Relaxed structures from a DFT study of these cases:
- an N dangling bond (backed by two Si and one Ga) with added F near the interface of Si3N4 on the polar faces of Al0.25Ga0.75N
- an N dangling bond (backed by two Si and one Ga) near the interface of Si3N4 on the polar faces of Al0.25Ga0.75N

They can include metastable forms and reference structures, such as a clean host or a free molecule. Learned potentials proposed many of the starting structures, and made any amorphous part.

A periodic cell (Al20Ga55H21N146Si50), relaxed in r2SCAN:
292
Lattice="11.4786 0 0 -0.4415 11.4701 0 -0.3003 -0.2072 23.7841" pbc="T T T"
N 10.241 1.246 0.528
N 9.167 4.381 0.702
N 7.005 1.991 0.801
N 3.86 2.77 0.841
N 6.115 5.051 0.754
N -0.015 6.489 0.822
N 0.787 3.532 0.858
N 8.327 7.373 0.903
N 5.244 8.076 0.903
N 2.161 8.909 0.929
N 10.581 9.673 0.913
N 7.521 10.429 0.902
N 4.282 11.132 0.852
N 1.651 0.443 0.98
N 3.108 5.828 0.951
Ga 8.746 2.49 1.27
Al 9.261 10.985 1.327
Ga 6.576 0.265 1.392
Al 0.432 1.703 1.393
Ga 5.712 3.204 1.405
Al 4.776 6.294 1.443
Ga 10.144 7.848 1.438
Ga 3.365 0.947 1.464
Ga 2.597 4.121 1.488
Ga 10.929 4.768 1.521
Ga 7.849 5.571 1.468
Ga 1.801 7.037 1.471
Ga 7.008 8.675 1.481
Al 0.86 10.22 1.46
Ga 3.937 9.373 1.558
N 9.225 10.946 3.244
N 0.363 1.763 3.301
N 8.787 2.514 3.273
N 6.535 0.202 3.355
N 3.49 0.976 3.407
N 5.665 3.329 3.36
N 2.575 4.07 3.429
N 10.951 4.807 3.408
N 7.826 5.549 3.381
N 4.826 6.337 3.369
N 1.735 7.114 3.429
N 10.092 7.843 3.362
N 6.953 8.618 3.406
N 0.864 10.084 3.357
N 3.904 9.331 3.464
Ga 1.688 0.454 3.941
Ga 6.993 2.005 3.926
Ga 10.097 1.244 3.957
Ga 3.907 2.768 4.002
Ga 0.814 3.507 4.017
Ga 9.18 4.272 3.997
Al 6.084 5.061 3.976
Al 3.049 5.834 3.957
Ga -0.043 6.593 4.028
Ga 8.312 7.349 3.994
Al 5.228 8.085 4.011
Al 2.138 8.866 4.026
Ga 10.543 9.663 3.954
Ga 7.453 10.434 3.961
Ga 4.353 11.163 4.038
N 1.682 0.457 5.904
N 10.086 1.222 5.903
N 6.973 1.949 5.896
N 3.885 2.751 5.937
N 9.229 4.291 5.931
N 6.092 5.039 5.856
N 2.989 5.842 5.868
N 8.313 7.356 5.922
N 5.184 8.127 5.887
N 2.15 8.852 5.914
N 10.523 9.651 5.896
N 7.409 10.45 5.913
N 0.768 3.534 5.954
N -0.046 6.551 5.968
N 4.359 11.131 5.986
Al 6.535 0.207 6.529
Ga 8.742 2.484 6.519
Ga 5.661 3.252 6.53
Ga 2.562 4.047 6.536
Al 10.966 4.792 6.535
Ga 7.852 5.553 6.504
Ga 4.766 6.319 6.516
Al 1.707 7.095 6.502
Ga 10.094 7.872 6.536
Ga 6.96 8.645 6.508
Al 3.881 9.364 6.518
Ga 9.193 10.911 6.546
Ga 3.441 0.961 6.563
Ga 0.371 1.725 6.574
Ga 0.817 10.144 6.561
N 6.514 0.204 8.428
N 10.965 4.776 8.421
N 7.796 5.539 8.43
N 1.699 7.095 8.384
N 6.913 8.619 8.442
N 3.892 9.322 8.402
N 3.395 0.99 8.518
N 0.392 1.681 8.534
N 8.731 2.481 8.451
N 5.61 3.271 8.48
N 2.589 3.995 8.485
N 4.804 6.307 8.465
N 10.074 7.904 8.472
N 0.817 10.185 8.524
N 9.184 10.901 8.49
Ga 9.168 4.29 9.015
Al 6.075 5.02 9.039
Ga -0.07 6.593 9.012
Ga 8.28 7.348 8.998
Al 5.188 8.083 9.015
Ga 4.283 11.124 9.048
Ga 10.06 1.217 9.111
Ga 6.955 1.984 9.086
Al 3.877 2.741 9.086
Ga 0.815 3.498 9.122
Ga 2.995 5.808 9.07
Ga 2.124 8.859 9.115
Ga 7.403 10.396 9.08
Al 1.694 0.439 9.175
Ga 10.532 9.687 9.191
N 9.151 4.276 10.93
N 6.077 4.984 10.924
N -0.063 6.627 10.927
N 8.285 7.356 10.898
N 5.154 8.077 10.893
N 10.034 1.267 11.045
N 3.875 2.74 10.975
N 2.925 5.83 11.003
N 7.394 10.388 11.034
N 4.224 11.037 10.981
N 1.659 0.434 11.097
N 7.004 1.961 11.052
N 0.78 3.466 11.108
N 2.13 8.814 11.081
N 10.515 9.743 11.201
Ga 10.926 4.838 11.48
Ga 7.817 5.584 11.54
Ga 4.738 6.264 11.529
Ga 6.925 8.575 11.536
Ga 6.428 0.146 11.561
Al 0.315 1.68 11.648
Al 8.753 2.543 11.569
Ga 5.635 3.213 11.613
Al 1.634 7.063 11.63
Ga 10.035 7.89 11.556
Al 3.883 9.263 11.589
Ga 3.447 0.954 11.686
Ga 2.566 4.036 11.718
Ga 9.089 11.004 11.767
Ga 0.88 10.11 11.91
H 0.199 1.427 13.213
H 3.739 1.124 13.274
N 6.027 -0.042 13.378
N 8.923 2.884 13.375
N 10.739 5.16 13.386
N 8 5.691 13.448
N 4.921 6.106 13.428
N 9.888 7.775 13.436
N 6.886 8.229 13.407
N 1.347 7.146 13.477
N 3.975 8.703 13.532
N 2.917 4.214 13.573
N 5.527 3.13 13.695
N 8.976 -0.047 13.783
H -0.078 4.488 13.818
H 6.497 3.368 13.934
Si 9.103 4.514 13.893
Si 8.287 7.336 13.944
H 4.189 9.633 13.932
N 1.41 9.82 13.889
Si -0.275 6.812 13.981
Si 5.397 7.61 14.025
Si 4.497 4.634 14.149
H 0.379 2.517 14.272
Si 2.284 8.366 14.277
Si 5.51 1.302 14.386
H 9.253 10.901 14.37
Si 6.9 11.154 14.43
Si 8.788 1.669 14.566
N 0.479 3.319 14.912
Si 2.102 3.825 15.001
N 7.181 1.347 15.09
Si 0.704 10.479 15.266
N 1.3 0.707 15.464
N 9.166 4.27 15.561
N 8.318 7.708 15.641
N 10.436 10.452 15.61
N 4.57 0.459 15.722
N 3.269 2.688 15.651
N -0.437 6.775 15.693
N 6.536 10.141 15.726
N 10.017 1.75 15.808
N 5.594 7.635 15.76
N 4.65 4.819 15.887
Si 10.575 3.375 15.98
N 1.924 5.231 16.043
N 2.723 8.17 15.961
Si 2.859 1.138 16.123
H 9.046 5.096 16.131
Si 11.19 0.614 16.32
Si 6.982 8.563 16.273
Si 9.827 7.79 16.455
Si 4.259 8.007 16.675
N 10.138 9.482 16.737
Si 5.243 10.901 16.694
H 6.403 2.124 16.812
Si 4.465 3.317 16.759
Si 0.475 5.747 16.755
Si 3.359 5.365 16.931
N 1.153 10.077 16.905
N 11.076 4.26 17.347
N 4.243 9.632 17.34
Si 2.515 9.373 17.416
N 5.687 2.415 17.489
H 7.021 6.233 17.71
N 2.56 1.393 17.79
N 6.811 0.147 17.924
N 3.747 6.758 17.928
N 9.627 6.839 17.914
N -0.195 0.337 18.003
N 3.459 4.035 17.986
N 7.075 8.821 17.995
N 0.859 6.804 18.084
Si -0.267 9.995 18.085
H 2.015 0.671 18.237
Si 8.198 6.215 18.595
Si 7.341 10.431 18.654
Si 2.703 2.77 18.796
Si 6.003 1.381 18.914
Si 10.206 4.003 18.855
Si 10.933 6.679 19.036
Si 2.265 7.199 18.956
H 8.744 2.349 19.124
N 9.755 2.368 19.077
N 8.523 4.625 19.146
N 2.282 8.911 19.159
Si 10.362 0.788 19.357
N 8.736 11.005 19.505
Si 6.567 8.15 19.586
Si 4.436 6.186 19.734
N -0.334 5.123 19.77
N 5.188 0.111 19.873
N 3.942 2.359 19.908
N 1.394 3.105 19.883
N 5.555 4.876 19.949
N 6.595 2.549 20.111
N 2.619 5.941 20.111
N 7.791 7.047 20.081
N 5.062 7.695 20.059
Si 7.239 4.158 20.203
N 2.273 0.358 20.294
N 10.526 7.641 20.295
N 6.782 9.757 20.271
Si 1.208 4.785 20.496
Si 1.995 10.065 20.535
Si 3.873 0.82 20.647
Si 5.059 3.35 20.589
Si 1.237 1.634 20.904
Si 5.158 10.205 20.91
N 11.105 0.949 21.041
Si 8.274 10.361 21.071
Si 9.069 7.294 21.161
H 0.048 10.912 21.276
Si -0.543 8.777 21.434
N 0.527 10.018 21.423
N 3.437 9.968 21.506
N 9.161 9.014 21.779
N 8.646 0.329 22.021
N 7.402 4.343 21.985
N 4.6 3.671 22.227
N 0.781 4.955 22.223
N 4.057 1.018 22.346
N 9.552 5.992 22.294
Si 9.964 1.335 22.444
N 1.725 2.38 22.403
N 10.197 3.093 22.403
H 5.55 6.161 22.365
H 7.766 0.418 22.533
N 0.259 7.757 22.512
N 5.677 10.496 22.486
Si 8.97 4.371 22.716
Si 5.834 4.772 22.785
Si -0.261 6.205 22.841
Si 3.46 2.489 22.903
Si 0.439 3.429 22.912
Si 4.122 10.948 22.9
H 0.646 8.221 23.31
H 8.043 7.155 23.67
H 4.926 7.949 23.667
H 2.077 8.734 23.714
H 10.208 9.438 23.678
H 6.929 10.22 23.676
